Computed values

| formula | symmetry | case | method | remark | isotropic hyperfine parameter a for zirconium-91 [MHz] |
|---|---|---|---|---|---|
| ordered Hf$_{0.5}$Zr$_{0.5}$O$_{2}$ | Pc | W$_\text{Hf}$-F$_\text{O}$ complex, polar orthorhombic phase, Hf and Zr in alternate (001) planes, charge 0, spin 3/2, on the O site with 2 Hf and 1 Zr at a mean 2.11 Å, about C1 symmetry, nucleus: Zr with 7 O at 2.04 to 2.29 Å, 3.42 Å from the atom with the most spin | DD-PBE0 on HSE06 geometries | hardly checked against measurements for such a metal; the isotropic part is numerically unsure by about 3 MHz; the isotropic part lacks core polarization | -5.03 |
| monoclinic ZrO2 | P21/c | Cl on O's site next to N on O's site, charge +1, spin 1/2, on the O site with 3 Zr at a mean 2.09 Å and the O site with 3 Zr at a mean 2.09 Å, about C1 symmetry, nucleus: Zr with 5 O at 2.04 to 2.24 Å, 1 N at 2.16 Å and 1 Cl at 2.63 Å, 2.16 Å from the atom with the most spin | PBEsol on HSE06 geometries | this charge is never the stable one; the isotropic part is numerically unsure by about 3 MHz; the isotropic part lacks core polarization | 11.6 |